Computed values

Calculations on adsorbed SiHOC(CH3)(CHC(CH3)(O)) on PtSi(011) (Si termination, lattice parameters b < a < c) with RPBE//rev-vdW-DF2 (remark: the same calculation in rev-vdW-DF2 missed its lab check) yield an E_f (vs. CH4(g), H2O(g), SiH4(g), H2(g)) of 4.97 eV. Calculations on interstitial hydrogen near the interface between amorphous Al2O3 and the underlying amorphous InGaZn4O7 (1.1 Å into the amorphous Al2O3 from interface 1, bonded to 1 O in charge +1 and to 1 Ga + 1 Zn in charge -1, EF at the VBM of amorphous InGaZn4O7, vs. H2 molecules) with DFT-r2SCAN (remark: one site in one model; not checked against measurements) yield a ΔHf (q = +1) of -2.20 eV. Calculations on O_i in a-Ga-Zn-O (Ga:Zn = 1:2) (at a site where it rests at charge 0 as a peroxide ion, with O bonded to Zn at 1.97 Å, Zn at 2.04 Å, Zn at 2.20 Å, and O bonded to Zn at 2.01 Å, Ga at 2.20 Å, Zn at 2.50 Å, Fermi level at the conduction band minimum, against ½O2) with DFT-HSE06 (remark: a learned potential made the glass; not checked against measurements, and a related check on crystals missed; one site in one model) yield a charged-state formation energy (q = 0) of 0.42 eV. Calculations on CCCCC(ads) on Mo(321) with RPBE//rev-vdW-DF2 (remark: the same calculation in rev-vdW-DF2 missed its lab check) yield a ΔE_form (ref. CH4(g) and H2(g)) of 7.06 eV. With DD-PBE0, we obtain for Cl on O's site in amorphous In-Ga-Zn oxide (In:Ga:Zn = 1:2:1) (at an O site originally bonded to Ga at 1.84 Å, Zn at 1.88 Å, Ga at 1.88 Å, Fermi level at the conduction band minimum, against ½Cl2 and ½O2) (remark: a learned potential made the glass; not checked against measurements; one site in one model; may include the glass's own relaxation) a charged-state formation energy (q = +1) of 2.68 eV. Calculations on an interstitial H2 molecule in amorphous In-Ga-Zn oxide (In:Ga:Zn = 2:2:1) (mean over sites beside voids, Fermi level at the conduction band minimum, against H2 gas) with DD-PBE0 (remark: a learned potential made the glass; not checked against measurements) yield an energy of formation at charge 0 with H2 remaining intact of 0.19 eV. With DD-PBE0, we obtain for a substitutional fluorine impurity (F_O) in low-density (4.75 g cm⁻³) amorphous InGaZnO4 (Fermi level at the conduction band edge, reference states ½F2 and ½O2, oxygen site with original nearest neighbors Zn (2.06 Å) and In (2.07, 2.09 Å)) (remark: a learned potential made the glass; not checked against measurements; one site in one model) a charged-state formation energy (q = +1) of -0.38 eV and a charged-state formation energy (q = -1) of -1.67 eV. With DFT-HSE06, we obtain for an O vacancy near the interface of Hf0.5Zr0.5O2/SiO2 on Si(001) (1.7 Å into the amorphous SiO2 from interface 3, the second interface of SiO2 with Hf0.5Zr0.5O2, at a site bonded to 2 Si, Fermi level at the VBM of Si, against O2 molecules) (remark: one site in one model; not converged with the cell's size; not checked against measurements) a ΔHf (q = +2) of 5.62 eV. With DFT-HSE06, we obtain for one added water molecule (whole or as two hydroxyls) in amorphous In-Ga-Zn oxide (In:Ga:Zn = 1:3:6) (at a site beside a void where it rests at charge 0 as two hydroxyls, with O bonded to Zn at 1.93 Å, Zn at 1.93 Å, and O bonded to Ga at 1.86 Å, Zn at 1.92 Å, Fermi level at the conduction band minimum, against water vapour) (remark: a learned potential made the glass; not checked against measurements, and a related check on crystals missed; without dispersion; one site in one model; includes a lasting rearrangement of the glass) a charged-state formation energy (q = 0) of -1.63 eV. Calculations on an O vacancy near the interface of SiO2 on the polar faces of 4H-SiC (2.5 Å into the amorphous SiO2 from interface 2, the C face, (000-1), of 4H-SiC against SiO2, at a site bonded to 2 Si, Fermi level at the VBM of 4H-SiC, against O2 molecules) with HISS (remark: one site in one model; not checked against measurements) yield a ΔHf (q = +2) of 4.92 eV, a ΔHf (q = +1) of 6.15 eV, a ΔHf (q = 0) of 6.40 eV, a ΔHf (q = -1) of 10.49 eV and a ΔHf (q = -2) of 15.14 eV. With rev-vdW-DF2, we obtain for Al(CH3CH(CH3)O) adsorbed on Al-terminated Al3Ti(110) (remark: this method missed its lab check) a formation energy (reference phases: Al(s), CH4(g), H2O(g), H2(g)) of 0.69 eV. With optB88-vdW//rev-vdW-DF2, we obtain for HfNF adsorbed on HfN(100) exposing both Hf and N atoms (remark: the same calculation in rev-vdW-DF2 missed its lab check) a formation energy (reference phases: Hf(s), HF(g), NH3(g), H2(g)) of -2.82 eV. Calculations on Si(CH3)(OC(CH3)(CHC(CH3)(O))) adsorbed on Co(0001) with RPBE//rev-vdW-DF2 (remark: the same calculation in rev-vdW-DF2 missed its lab check) yield an E_f (vs. CH4(g), SiH4(g), H2O(g), H2(g)) of 6.38 eV. With DFT-r2SCAN, we obtain for nitrogen substituting for oxygen in amorphous gallium zinc oxide with Ga:Zn = 2:1 (O site originally coordinated by three Ga at 1.87, 1.90 and 1.94 Å, Fermi level at the CBM, relative to ½N2 and ½O2) (remark: a learned potential made the glass; not checked against measurements, and a related check on crystals missed; one site in one model) a charged-state formation energy (q = +1) of 6.16 eV and a charged-state formation energy (q = -1) of 3.09 eV. Calculations on (N2)_i in a-InZnO (In:Zn = 2:1) (cavity-adjacent position occupied in the 0 charge state by molecular N2, with a 2.43 Å Zn–N bond and the second N uncoordinated by metal, εF at the CBM, chemical potential taken from N2 gas) with DD-PBE0 (remark: a learned potential made the glass; not checked against measurements; without dispersion; one site in one model) yield a charged-state formation energy (q = 0) of 1.98 eV. Calculations on B2 adsorbed on the (10-12) facet of TaSi2 with Si as the terminating layer with optB88-vdW//rev-vdW-DF2 (remark: the same calculation in rev-vdW-DF2 missed its lab check) yield a ΔE_form (ref. BH3(g) and H2(g)) of -1.36 eV.